Calculated properties

r2SCAN+rVV10 run on amorphous HfO2 surface bearing 6.7 OH groups per nm², MoO2Cl2 adsorbed on a full inhibitor layer of trimethoxy(propyl)silane (bound by Si(nPr)(OMe)3 + H* → SiC5H13O2* + CH4O; 2.5 per nm²), 1.19 nm² surface unit cell (remark: one patch of a glass that a learned potential made) finished: shortest distance from the molecule's Mo to an inhibitor's H = 2.92 Å, height of the precursor's Mo above the undisturbed layer's top heavy atom = 0.9 Å, net Bader charge of the adsorbed molecule = -0.02 e
PBEsol on r2SCAN geometries run on tantalum carbide (Ta2C) in No. 164, Ru diffusion by exchange with a vacancy, substitutional on the Ta site, paired with V_Ta (remark: the same calculation in r2SCAN missed its lab check; a structure wasn't relaxed in its final electronic state) finished: activation energy of diffusion at a fixed vacancy concentration = 2.52 eV
HISS run on O interstitial near the interfaces of a HfO2/SiO2/Si(110) gate stack, 0.7 Å into the amorphous SiO2 from interface 3, the second interface of SiO2 with HfO2, bonded to 1 Hf + 1 O at charge 0, bonded to 3 Hf at charge -2 (remark: one site in one model; a lower state of another sort isn't counted; the defect moves or rebonds away from this site; its depth differs with its charge; the same calculation in HSE06 missed its lab check) finished: effective correlation energy U (charge -1) = -0.33 eV
PBE0-D3(BJ) run on gaseous [CrO2Cl2]2 finished: dipole moment = 0.00 D, HOMO energy = -9.76 eV, calculated HOMO-LUMO gap = 4.81 eV, zero-point energy = 55.6 kJ/mol, standard entropy at 298 K = 506 J/(mol K), harmonic wavenumber of the strongest infrared band = 1134 cm-1
r2SCAN+rVV10 run on AlMe2Cl adsorbed on fluorinated monoclinic ZrO2(001), with 7.5 bridging F per nm², molecularly adsorbed at 0.93 per nm² finished: net Bader charge on the adsorbate = 0.14 e, vacuum level shift on adsorption = 0.40 eV
r2SCAN ΔSCF run on amorphous indium gallium zinc oxide with an atomic ratio of In:Ga:Zn = 1:1:2, nearest metal to an H on metal at an O vacancy holding one H (charge -1; with two electrons trapped on metals) (remark: not checked against measurements; a learned potential made the glass; without the cell's charged background, about 0.2 eV higher per unit of positive charge; most sites may ionize in a larger cell; most sites include a lasting rearrangement of the glass; most sites are probably less stable than at charge +1) finished: core-level Zn 2p binding-energy shift (relative to its element's mean in the defect-free film, mean over 7 sites where that is Zn) = 0.19 eV, core-level Zn 2p binding-energy shift (relative to its element's mean in the defect-free film, lowest of 7 sites where that is Zn) = -0.21 eV, core-level Zn 2p binding-energy shift (relative to its element's mean in the defect-free film, highest of 7 sites where that is Zn) = 0.49 eV
ωB97M-V//PBE0-D3(BJ) run on gas-phase reaction SbH2(NHtBu) → SbH + tBuNH2 (remark: not checked against measurements) finished: reaction enthalpy at 298 K = 69.4 kJ/mol, Gibbs energy of reaction at 298 K and 1 bar = 26 kJ/mol, Gibbs energy of reaction at 500 K and 1 bar = -3 kJ/mol, Gibbs energy of reaction at 700 K and 1 bar = -33 kJ/mol
optB88-vdW//rev-vdW-DF2 run on cyclo[CCH2CH2CHCHCHCH2CH]* → cyclo[CCH2CHCHCHCHCH2CH]* + H* on Al-terminated θ-CuAl2(001) (remark: not checked against measurements) finished: reaction energy (each species adsorbed separately) = 0.62 eV
r2SCAN+rVV10 run on shorted FeCAP made of (001)-oriented Pca21 Hf0.5Zr0.5O2 and W(110) electrodes, 8 cation planes thick, ordered alloy, bcc W strained to fit the film, abrupt single-domain model, polarization counted from cubic fluorite, with La in place of all the outermost cations and 1/2 O removed for each outermost cation at its top interface, polarized away from the top interface, planes counted from the interface that the polarization points away from (remark: not checked against measurements) finished: out-of-plane polar cation-anion offset in cation plane 2 = 0.40 Å, out-of-plane polar cation-anion offset in cation plane 3 = 0.29 Å, out-of-plane polar cation-anion offset in cation plane 4 = 0.29 Å, out-of-plane polar cation-anion offset in cation plane 5 = 0.29 Å, out-of-plane polar cation-anion offset in cation plane 6 = 0.29 Å, out-of-plane polar cation-anion offset in cation plane 7 = 0.29 Å
RPBE//rev-vdW-DF2 run on dissociation of adsorbed SiCl4 into adsorbed SiCl3 and Cl on Rh(111) (remark: the saddle is mainly another motion than the bond's breaking; the reactant is unbound in this method, so this means little) finished: activation barrier from the adsorbed reactant = 0.66 eV
r2SCAN ΔSCF on r2SCAN+rVV10 geometries run on clean RuAl(110) slab, surface Ru atom (bonded to 6 Al and 4 Ru, and to O of the adsorbate; 0.1 Å above the adsorbate-free surface's top heavy atom) beside reacted MoO2Cl2 (split into Cl2MoO (on Al and Ru) and O (on Al and Ru)), adsorbed at an areal density of 1.00/nm² (remark: its lab check passed, but had no case like this; its calibration, in a metal, may not carry over; other products may be lower) finished: core-level Ru 3d5/2 binding energy (from the Fermi level, calibrated to one measured line) = 278.72 eV
RPBE run on TiSi2 in Fddd, Ge on Ti's site, with a the shortest axis and c the longest (remark: not checked against measurements) finished: formation energy relative to that of Ge's most stable site (extreme Ti-rich limit, where a native defect costs no energy) = 4.91 eV, formation energy relative to that of Ge's most stable site (extreme Si-rich limit, where a native defect costs no energy) = 0.00 eV, formation energy relative to that of Ge's most stable site (chemical potentials midway between their two extremes) = 2.38 eV
rev-vdW-DF2 run on hydroxyl-terminated α-Al2O3(0001) (15.3 μ-OH/nm²), band of the O-C stretch of CH3 bonded to O (mixed with the bend of OH bonded to two Al and Hf; one mode per cell) at the reacting site after the step O-H* + Hf(MeCp)2Me(OMe) → O-Hf(MeCp)2(OMe)* + CH4, 1.4 nm² supercell (remark: not checked against measurements; the product may have lower forms) finished: infrared intensity (per cell, field normal to the surface) = 29 km/mol
rev-vdW-DF2 on r2SCAN+rVV10 geometries run on one Bi atom on free-standing pristine monolayer 1T-TiS2 (remark: the same calculation in r2SCAN+rVV10 missed its lab check) finished: binding energy (at its deepest site, against the free atom, positive if bound) = 1.75 eV, energy relative to the free atom (at the transition state for passing through) = 1.79 eV
RPBE run on Ta at the coincidence interface of Cu(111) with N-terminated TiN(111), one solute atom per 0.66 nm², matched at 4:3 surface cells, rotated by 30°, TiN strained by -2.4% and -2.4% (remark: the same calculation in r2SCAN missed its lab check; an idealized interface, with no sites tried inside the TiN; the two sides sheared, so it depends on the coverage) finished: Rice-Wang change in the work of separation per solute atom (negative if embrittling) (solute on the Cu fracture surface) = 2.67 eV
DFT-PBEsol run on hcp Ru(0001) / Al-terminated θ-CuAl2(110) junction, from bottom to top, interface supercell of 13:4 surface cells, strain no more than 0.8%, close-packed rows 14° off those of the crystal before (remark: the same calculation in r2SCAN missed its lab check; an idealized interface) finished: work of adhesion (between the lower Ru and the upper CuAl2) = 3.31 J/m²
transition-state theory on RPBE with r2SCAN+rVV10's prefactor run on Sb adatom on Ru(0001) (remark: the same calculation in r2SCAN+rVV10 missed its lab check on barriers; only a scale, as the barrier is under 3 kT) finished: rate per path of hopping in the easiest direction (400 °C) = 1.5e+11 s⁻¹
scalar-relativistic r2SCAN run on pair of neutral Sc and Co atoms in vacuum, lowest-energy spin-unrestricted solution found finished: net number of unpaired spins (0.5 Å apart) = 2, net number of unpaired spins (0.6 Å apart) = 0.00, net number of unpaired spins (0.7 Å apart) = 0.00, net number of unpaired spins (0.8 Å apart) = 0.00, net number of unpaired spins (0.9 Å apart) = 0.00, net number of unpaired spins (1 Å apart) = 0.00
DFT-HSE06 run on gallium nitride (GaN), Ti_Ga center, spin magnetic moments of 0 and 1 μB in charge states +1 and 0, respectively (remark: such values missed their lab check) finished: relaxation energy (charge +1, from the geometry of charge 0) = 0.72 eV, Huang Rhys factor (charge +1, from the geometry of charge 0) = 10, effective phonon energy (charge +1, along the +1/0 configuration coordinate) = 65 meV, relaxation energy (charge 0, from the geometry of charge +1) = 0.70 eV, Huang Rhys factor (charge 0, from the geometry of charge +1) = 11, effective phonon energy (charge 0, along the +1/0 configuration coordinate) = 60 meV
TASK on r2SCAN geometries run on heavily doped Ge (Fd-3m) with Tl substituting for 0.781% of the host atoms (3.4×10²⁰ cm⁻³), neutral dopants arranged periodically, fixed undoped r2SCAN cell, without spin-orbit interaction, E_c evaluated at L (remark: not checked against measurements) finished: shift on doping of the lowest level into which the conduction band edge splits = 0.016 eV, spectral weight of the lowest level into which the conduction band edge splits = 74 %, shift on doping of the second-lowest level into which the conduction band edge splits = 0.067 eV, spectral weight of the second-lowest level into which the conduction band edge splits = 21 %
DFT (LDA) run on a bilayer of α-In2Se3 (fourfold side down) on α-In2Se3 (fourfold side up) sliding from AcBbA BcCaB to AcBbA CaAbC stacking, at -2% biaxial strain, sites lettered from the bottom, anions in capitals (remark: the same calculation in r2SCAN+rVV10 missed its lab check; a layer's own planes slip at some shifts, so it may keep its form only by symmetry) finished: width of a shear domain wall (Frenkel-Kontorova model) = 3.66 nm
r2SCAN with a full core hole run on amorphous indium gallium zinc oxide with an atomic ratio of In:Ga:Zn = 2:1:1, O atom (neighbours In at 2.08 Å (which has 6 O), In at 2.16 Å (5 O), In at 2.26 Å (5 O), In at 2.26 Å (6 O)), quenched sample no. 3, free of defects, convolved with a 1 eV broadening function, energies calibrated on the observed peak of ZnO (remark: not checked against measurements; a learned potential made the glass) finished: peak cross-section of the O K-edge absorption (1st of 3 peaks) = 0.94 Mb, peak cross-section of the O K-edge absorption (2nd of 3 peaks) = 0.74 Mb, peak cross-section of the O K-edge absorption (3rd of 3 peaks) = 0.88 Mb
transition-state theory on r2SCAN+rVV10 run on Ge(100)-(2×1), with one Cl on each dimer atom, etch step (*Ge)GeCl3 → *GeCl + GeCl2(g) (GeCl2 leaving; once the site has reacted with 2 HCl), 1.28 nm² cell (remark: this method missed its lab check on barriers; includes the strain of a crowded layer) finished: log10 of the rate constant of crossing the barrier in s⁻¹ (25 °C) = -3.4, log10 of the rate constant of crossing the barrier in s⁻¹ (250 °C) = 3.8, log10 of the rate constant of crossing the barrier in s⁻¹ (600 °C) = 7.6
HSE06 on r2SCAN+rVV10 geometries run on B3-type AlN with Dy at 4.17% cation-site occupancy, relaxed lattice parameters and positions (zero stress), one Al46Dy2N48 SQS, no configurational averaging (remark: not checked against measurements) finished: energy relative to the wurtzite phase = 59.3 meV per formula unit